DFT results

DFT-PBEsol predicts that a (0001) surface slab of CaMg2Sb2 (~8 Å thick, outermost Mg replaced by Zn) (remark: doubtful) has a z_max − z_min of the atomic positions of 4.049 Å.
WC gives ordered Sn0.5Ge0.5O2(100) surface (Cmmm) (d_slab = 12.9 Å) an electron affinity (EA) of 7.44 eV.
PBEsol+U predicts that Ti2N2O(010) surface (Cmc2_1) (d_slab = 12.1 Å) has an IP of 4.29 eV.
HSE03 predicts that NiBr2 (R-3m) has a net spin moment of 0.67 μB per atom.
MACE-MPA-0 (machine-learned potential) gives Ba4Ru2TaNbO12 (I4/mmm) a formation enthalpy of -2.50 eV per atom.
DFT-PBE gives Si at the As position (4-fold site) in YCuAs2 (P4/nmm) (sublattice concentration 1/16) a substitution energy E_sub of 1.01 eV.
PET-OMAD-S (machine-learned potential) gives Sn2GePb (P3m1) an average volume per atom of 33.2 Å³ per atom.
DFT-PBE gives a sheet of SnGeSe2 (Pmc21) (3 layers) (remark: doubtful) an IP of 4.73 eV.
PET-OMAD-S+D3(BJ) (machine-learned potential) gives the (001) surface of rock-salt MgS (Fm-3m) (12.9 Å film) a surface energy per unit area of 0.80 J m⁻².
DFT-PBE gives the (100) surface of IrCoGeSi (P21) (4.7 Å film) a work function Φ of 4.64 eV.
DFT (LDA) gives the (111) surface of L12 AuCu3 (Pm-3m) (6.5 Å film) a work function Φ of 5.16 eV.
WC gives the (11-20) surface of Zn5SeTe4 (R3m) (4.2 Å film) an IP of 5.55 eV.
DFT-PBEsol gives a neutral vacant Ta site (12-fold site) in Ta3V3B4 (P2/m) (30-atom cell, chemical potentials of the pure elements) a ΔEf of 3.58 eV.
DFT-r2SCAN predicts that S substituting for P in zinc-blende AlP (F-43m) (1 in 16) (remark: doubtful: it includes the strain energy of another functional's geometry) has a substitution energy E_sub of 0.41 eV.
PET-OMat-S (machine-learned potential) gives a neutral Ge interstitial in Ge3Si3N8 (P-6) (28-atom cell, from the pure elements) a ΔEf of 4.88 eV.
DFT-PBE gives the (10-10) surface of HfTa2O6 (P-3m1) (9.4 Å film) a work function Φ of 4.12 eV.